Simulation summary

[optB88-vdW//rev-vdW-DF2] atomic I adsorbed on Si-terminated C54-TiSi2(111) precovered with 5.9 I per nm², 1.36 nm² cell (remark: the same calculation in rev-vdW-DF2 missed its lab check on clean surfaces; the surface itself rearranges; the layer has a lower arrangement that the search missed): E_ads (negative if bound) = -2.08 eV, change in E_ads with respect to the pristine surface (positive = less strongly bound) = 0.36 eV
[HSE06-D3//r2SCAN+rVV10] Zr(NMe2)4 adsorbed on bare hexagonal La2O3(0001), coverage 0.83 per nm², intact (remark: not checked against measurements): adsorption energy E_ads (negative = exothermic) = -3.15 eV
[r2SCAN+rVV10//rev-vdW-DF2] CH₃CHCH₂ on the Sc/Si-terminated ScSi(010) surface (c < a < b setting) (remark: the same calculation in rev-vdW-DF2 missed its lab check): E_ads (negative if bound) = -0.90 eV, formation energy w.r.t. CH₄(g) + H₂(g) = 2.27 eV
[r2SCAN+rVV10] RuCp2 adsorbed on Ge(100)-(2×1), with one SH and one H on each dimer, and every SH on the same side of the row, coverage 0.78 per nm², intact (remark: not checked against measurements): adsorption energy E_ads (negative = exothermic) = -0.72 eV
[RPBE-D3//r2SCAN+rVV10] SiMe3(NMe2) adsorbed on hydroxylated MgO(111), with 13.1 bridging OH per nm², coverage 1.09 per nm², intact (remark: not checked against measurements): adsorption energy E_ads (negative = exothermic) = -0.77 eV
[rev-vdW-DF2] adsorbed SiH₂I₂ on NiSi(111) (mixed Ni/Si termination, Cl precoverage 6.9 nm⁻²), 1.16 nm² cell (remark: this method missed its lab check on clean surfaces; it may split as it lands): E_ads (negative if bound) = -0.47 eV
[ωB97M-V//r2SCAN+rVV10] aniline adsorbed on α-quartz SiO2(10-10) with 7.6 vicinal silanols per nm², coverage 0.76 per nm², intact (remark: the same calculation in r2SCAN+rVV10 missed its lab check): adsorption energy E_ads (negative = exothermic) = -0.76 eV
[RPBE//rev-vdW-DF2] Si2Cl6 adsorbed on Co/Si-terminated CoSi(100) precovered with 2.6 acac per nm², 1.56 nm² cell, acac: acetylacetonate (remark: the same calculation in rev-vdW-DF2 missed its lab check on clean surfaces): E_ads (negative if bound) = 0.25 eV
[r2SCAN+rVV10//rev-vdW-DF2] Si2H6 adsorbed on Si-terminated Mo3Si(110) precovered with 3.7 N(CH3)2 per nm², 1.35 nm² cell (remark: the same calculation in rev-vdW-DF2 missed its lab check on clean surfaces; the layer rearranges into a higher form than its reference, and a lower one may exist; an adsorbate has partly split; an adsorbed state may be short-lived; the search may have missed a lower arrangement of the layer): E_ads (negative if bound) = -1.71 eV, change in E_ads with respect to the pristine surface (positive = less strongly bound) = 0.16 eV
[rev-vdW-DF2//r2SCAN+rVV10] TaCl₅ on amorphous HfO₂ (6.7 F per nm²), coverage 0.84 per nm², intact (remark: not checked against measurements; one small patch, and a learned potential made the glass; the surface is metastable, as it has a lower form): adsorption energy E_ads (negative = exothermic) = -1.57 eV
[HSE06-D3//r2SCAN+rVV10] Si(OEt)4 adsorbed on bare Cu2O(111), coverage 0.81 per nm², intact (remark: not checked against measurements): adsorption energy E_ads (negative = exothermic) = -2.61 eV
[r2SCAN+rVV10//rev-vdW-DF2] TaCl5 adsorbed on Si-terminated TaSi2(10-12) precovered with 7.9 Cl per nm², 1.53 nm² cell (remark: the same calculation in rev-vdW-DF2 missed its lab check on clean surfaces; the surface itself rearranges; the layer rearranges into a lower form than its reference; may include a further rebuilding of the surface): E_ads (negative if bound) = -0.45 eV
[RPBE-D3//r2SCAN+rVV10] Ru(EtCp)2 adsorbed on fluorinated rutile TiO2(110), with 5.2 terminal F and 5.2 bridging F per nm², coverage 0.87 per nm², intact (remark: not checked against measurements; the gap nearly closes, so it's sensitive to the cell and method; depends on the slab's thickness; the surface is metastable, as it has a lower form): adsorption energy E_ads (negative = exothermic) = -1.38 eV
[r2SCAN+rVV10] O₃ on the (001) face of fluorinated monoclinic ZrO₂ with 7.5 bridging F/nm², coverage 0.93 per nm², intact (remark: not checked against measurements): adsorption energy E_ads (negative = exothermic) = -0.74 eV
[RPBE-D3//r2SCAN+rVV10] MoF6 adsorbed on GaN(0001), with NH2 on three in four of the top Ga atoms and NH3 on the rest, coverage 0.95 per nm², intact (remark: not checked against measurements; the gap nearly closes, so it's sensitive to the cell and method; the slab has an unscreened polarization field): adsorption energy E_ads (negative = exothermic) = -0.51 eV
[r2SCAN+rVV10//rev-vdW-DF2] Rh(C₂H₄)₂(O2C5H7) adsorbed on C₂H₅-precovered Rh(111) at 5.1 C₂H₅ nm⁻², 1.57 nm² cell, acac: acetylacetonate (remark: the same calculation in rev-vdW-DF2 missed its lab check on clean surfaces; the slab's lower magnetic state isn't used): E_ads (negative if bound) = -0.79 eV
[rev-vdW-DF2] AlCl₃/Al-terminated Al₃Ta(110) with an F precoverage of 8.6 nm⁻², 1.4 nm² cell (remark: this method missed its lab check on clean surfaces; the surface itself rearranges): E_ads (negative if bound) = -1.33 eV
[RPBE//rev-vdW-DF2] adsorbed SiI₄ on Si/Ti-terminated Ti₅Si₃(0001) (remark: the same calculation in rev-vdW-DF2 missed its lab check; the program warned about an electronic state; some starts fell apart, so it may be short-lived): E_ads (negative if bound) = -0.86 eV, E_f [HI(g)/SiH₄(g)/H₂(g) reference] = -3.18 eV
[rev-vdW-DF2] Ir(acac)(CO)2 adsorbed on Ir(111) precovered with 5.0 C2H5 per nm², 1.61 nm² cell, acac: acetylacetonate (remark: this method missed its lab check on clean surfaces): E_ads (negative if bound) = -1.41 eV, change in E_ads with respect to the pristine surface (positive = less strongly bound) = 1.58 eV
[rev-vdW-DF2] cyclo[CH(CH2CH3)CH2CH2CH2CH2] adsorbed on Al-terminated NiAl(100) (remark: this method missed its lab check): E_ads (negative if bound) = -0.55 eV, formation energy w.r.t. CH₄(g) + H₂(g) = 4.08 eV
[RPBE//rev-vdW-DF2] Si2H6 adsorbed on Ru/Si-terminated CsCl-type RuSi(110) precovered with 13.4 O per nm², 0.97 nm² cell (remark: the same calculation in rev-vdW-DF2 missed its lab check on clean surfaces; the surface itself rearranges; it may split as it lands; the layer has a lower arrangement that the search missed; may include a further rebuilding of the surface): E_ads (negative if bound) = 0.25 eV
[optB88-vdW//rev-vdW-DF2] atomic Cl on Si-terminated PtSi(011) (b < a < c setting) with 10.1 Si per nm² preadsorbed, 1.58 nm² cell (remark: the same calculation in rev-vdW-DF2 missed its lab check on clean surfaces): E_ads (negative if bound) = -3.71 eV, change in E_ads with respect to the pristine surface (positive = less strongly bound) = 0.08 eV
[rev-vdW-DF2//r2SCAN+rVV10] SiH2(NHtBu)2 adsorbed on a free monolayer of WS2, coverage 0.72 per nm², intact (remark: not checked against measurements): adsorption energy E_ads (negative = exothermic) = -0.63 eV
[optB88-vdW//rev-vdW-DF2] SiH2Cl2 adsorbed on Si-terminated MnP-type RhSi(011) (axes b < a < c) precovered with 4.4 PF3 per nm², 1.58 nm² cell (remark: the same calculation in rev-vdW-DF2 missed its lab check on clean surfaces): E_ads (negative if bound) = -0.46 eV
[rev-vdW-DF2//r2SCAN+rVV10] adsorption structure of RuO₄ on bare, non-hydroxylated β-Ga₂O₃(010), coverage 0.73 per nm², intact (remark: not checked against measurements; the gap nearly closes, so it's sensitive to the cell and method; the surface is metastable, as it has a lower form): adsorption energy E_ads (negative = exothermic) = -1.44 eV
[optB88-vdW//rev-vdW-DF2] Ru(C6H6)(chd) adsorbed on Al-terminated RuAl(100) precovered with 4.3 C2H5 per nm², 1.61 nm² cell, chd: 1,3-cyclohexadiene (remark: the same calculation in rev-vdW-DF2 missed its lab check on clean surfaces): E_ads (negative if bound) = -0.74 eV, change in E_ads with respect to the pristine surface (positive = less strongly bound) = 0.01 eV
[RPBE//rev-vdW-DF2] CH₃I* on Si-terminated HfSi(210) (cell axes b < c < a) (remark: the same calculation in rev-vdW-DF2 missed its lab check): E_ads (negative if bound) = -0.41 eV, E_f [CH₄(g)/HI(g)/H₂(g) reference] = 0.32 eV
[rev-vdW-DF2//r2SCAN+rVV10] AsH₃/Si₀.₅Ge₀.₅(100) adsorption system, clean p(2×2) substrate with buckled dimers, coverage 0.82 per nm², intact (remark: the same calculation in r2SCAN+rVV10 missed its lab check; one random arrangement of the alloy; at best metastable, as a reacted form is lower in r2SCAN+rVV10): adsorption energy E_ads (negative = exothermic) = -0.77 eV
[vdW-DF2] RuCp2 adsorbed on bare WC(0001), ending in W, coverage 1.14 per nm², intact (remark: the same calculation in r2SCAN+rVV10 missed its lab check; partly dissociated, with a bond stretched by over 18%): adsorption energy E_ads (negative = exothermic) = -1.59 eV
[rev-vdW-DF2//r2SCAN+rVV10] RuCp2 adsorbed on fluorinated rutile GeO2(110), with 5.6 terminal F and 5.6 bridging F per nm², coverage 0.93 per nm², intact (remark: not checked against measurements; the gap nearly closes, so it's sensitive to the cell and method; depends on the slab's thickness): adsorption energy E_ads (negative = exothermic) = -1.05 eV
[r2SCAN+rVV10//rev-vdW-DF2] Mo(N(CH3)2)4 adsorbed on Si-terminated tetragonal MoSi2(112) (remark: the same calculation in rev-vdW-DF2 missed its lab check; some starts fell apart, so it may be short-lived): E_ads (negative if bound) = -3.42 eV, E_f (vs. Mo(s), CH₄(g), NH₃(g), H₂(g)) = 6.82 eV
[HSE06-D3//r2SCAN+rVV10] octafluorocyclobutane adsorbed on fluorinated bixbyite In2O3(111), with 3.4 bridging F per nm², coverage 0.56 per nm², intact (remark: not checked against measurements): adsorption energy E_ads (negative = exothermic) = -0.42 eV